{"formula": "MgRh₂In", "sg": "Fm-3m, #225", "xc": "PBEsol+DMFT", "maximum long-time d-shell magnetic moment in the paramagnetic phase [μB]": 0.047, "max. instantaneous d moment [μB]": 1.085, "mass enhancement factor": 1.141}
{"formula": "HgZnSeTe", "sg": "Pmn21", "case": "(110) surface, 7.7 Å film", "xc": "DFT-r2SCAN", "ionization potential (IP) [eV]": 5.6}
{"formula": "Cd5S2Se3", "sg": "Cm", "case": "neutral Se vacancy (site 1 of 3), 30-atom cell", "xc": "DFT-HSE06", "average outward relaxation of the first-neighbor shell around the defect [angstrom]": -0.331, "greatest distance moved by any host atom [angstrom]": 0.656}
{"formula": "Rb2PdO2", "sg": "Cmc21", "xc": "DFT-PBEsol", "bulk modulus B0 [GPa]": 56}